Simulation summary

According to RPBE, Y2Fe2AlSb (space group Amm2) has a calculated band-gap energy of 0.00 eV. At the PBEsol level, EuTl2 (space group P63/mmc) shows a highest spin moment of any atom of 6.617 μB. According to r2SCAN, GaP (gallium phosphide) (space group R-3m) ((0001) biaxial strain, ε = -0.75%) has a ΔE vs. the undeformed cell of 1.484 meV/atom and a mean in-plane stress σ_∥ (positive = tensile) of -1.516 GPa. According to r2SCAN, Li2NaRbO2 (space group Pmn21) (uniaxially strained by -1.2% along [001]) has a hole effective mass m_h* harmonically averaged over directions of 2.148 m0. At the PBE+D3(BJ) level, CdSnO2 (space group P4mm) (pressurized to 3 GPa) shows an average volume per atom of 15.7 A^3/atom. At the PBEsol level, cinnabar mercury telluride (pressurized to 1 GPa) shows an a of 4.461 Å, a c lattice constant of 10.11 Å, a theoretical density of 9.382 g cm⁻³, an avg. NN distance r_NN of 2.740 Å, a minimum first-shell coordination distance d_min of Hg of 2.740 Å and a largest Hg–ligand distance in the first coordination shell of 3.056 Å. In experiments on HgTe (coloradoite, F-43m) at ambient pressure, the density is 8.07 g/cm³ (natural mineral). According to PBE, NiKPS4 (space group P42/mnm) ((001) in-plane biaxial strain of +3%, no out-of-plane cell relaxation) (remark: doubtful) has a hole effective mass m_h* harmonically averaged over directions of 4.638 m0. At the PBEsol level, MoSnCu6S8 (space group Pm) (remark: doubtful: the gap is so narrow that the bands may be crossed or inverted) shows a calculated lowest direct bandgap of 0.520 eV. At the GFN1-xTB (tight binding) level, CSi5N8 (space group I-4) (uniaxially strained by -1.5% along [001]) shows an average volume per atom of 9.4 A^3/atom. At the PBEsol level, InBSb2 (space group R3m) shows a formation energy of 0.44 eV atom⁻¹. At the PBE level, Al2InP3 (space group P3m1) shows a calculated lowest direct bandgap of 1.703 eV. According to PBEsol, ordered ZnS0.75Se0.25 (space group Pm) has an electron band mass of 0.15 m0. At the r2SCAN level, L21 SnFeRu2 shows a Debye temperature from elastic constants of 417.3 K. According to LDA, MgO (space group Fm-3m) (+3% uniaxial strain along [111], other dimensions held) has a ⟨ε_∞⟩ of 3.252, a mean long-wavelength refractive index of 1.803 and a double refraction (n_e − n_o) of 0.015. As measured, unstrained MgO (Fm-3m) has a refractive index of 1.715 (at 1529.52 nm, 296.45 K). As measured, unstrained MgO (cubic, Fm-3m) has an electronic permittivity of 2.964. At the MACE-MPA-0+D3(BJ) (machine-learned potential) level, Al2Ga2PSb3 (space group Pm) ((001) biaxial strain, ε = +1.5%) shows a ΔE vs. the undeformed cell of 4.205 meV/atom and a mean in-plane stress σ_∥ (positive = tensile) of 1.661 GPa. According to PBE, RuAg (space group Cmmm) (at 9 GPa) has a DOS within ~0.2 eV of E_F of 1.105 states/eV per atom, an avg. Fermi velocity v_F of 4.269 10⁵ m/s, a spin polarization near the Fermi level of 9.15 % and a highest spin moment of any atom of 0.696 μB. At the BLYP level, ordered Hg0.8Zn0.2Se (space group R3m) ((0001) biaxial strain, ε = +0.5%) shows an average volume per atom of 30.3 A^3/atom. According to PBE, Al2GaP3 (space group P3m1) has an ε(0) of 11.2. According to PBE, a two-dimensional crystal of InAgI2 has an electron affinity (EA) of 3.44 eV. At the PBEsol level, VInLi2 (space group P63/mmc) (pressurized to 2 GPa) shows an a of 4.619 Å, a c lattice constant of 7.818 Å, a theoretical density of 4.130 g cm⁻³, an avg. NN distance r_NN of 2.613 Å and a ⟨d⟩ from the V site to its 3 NNs of 2.667 Å. At the PBE0@PBE level, ordered Na0.5Li0.5S (space group P63/mmc) (+1.6% axial strain along [1-100] at fixed cross-section) shows a calculated band-gap energy of 2.72 eV. According to PBE, NiFe5 (space group Cmmm) (pressurized to 7.5 GPa) has an average volume per atom of 11.4 A^3/atom. According to WC, Ca2Si3C (space group R32) (remark: doubtful: it includes the strain energy of another functional's geometry) has a formation energy of -0.19 eV atom⁻¹. According to PBE, beta-sodium disulfide has a calculated band-gap energy of 1.20 eV. At the PET-OMAD-S (machine-learned potential) level, GaAlNP (space group P3m1) (-3% biaxial strain in the (10-10) plane) shows an average volume per atom of 14.9 A^3/atom. According to PBE, TaHfC2 (space group P-6m2) has a theoretical density of 13.44 g cm⁻³, an avg. NN distance r_NN of 2.263 Å, an a of 3.202 Å, a c lattice constant of 5.336 Å and a ⟨d⟩ from the Hf site to its 6 NNs of 2.314 Å. When Ta0.5Hf0.5C (alloy, rock salt, Fm-3m) is measured, the density is 13.6 g/cm³ (X-ray diffraction). At the PET-MAD-S 1.6 (machine-learned potential) level, Pb2Cs2Cl3I3 (space group Pmm2) shows a formation energy of -1.53 eV atom⁻¹. According to PBE+D3, Al3As2Sb (space group P3m1) (-1.5% uniaxial strain along [0001]) has a calculated lowest direct bandgap of 0.798 eV. According to MACE-MPA-0+D3(BJ) (machine-learned potential), trigonal Se (space group P3121) (+2% uniaxial strain along [11-20]) has a ΔE vs. the undeformed cell of 0.447 meV/atom and a uniaxial stress (+ tensile, − compressive) of 0.251 GPa. According to PBEsol, NiPt (space group R-3m) has a total magnetic moment per atom of 0.49 μB/atom. Experimentally, NiPt (disordered, Fm-3m) has a saturation moment per atom of 0.25 μB (disordered, vibrating sample magnetometer). According to PBEsol, BaCaNb2O6 (space group P4/mmm) has an average volume per atom of 13.1 A^3/atom. At the PBE level, wurtzite InSb (space group P63mc) shows a bulk modulus K of 37 GPa. In the lab, InSb (zincblende, F-43m) shows a bulk modulus of 47 GPa.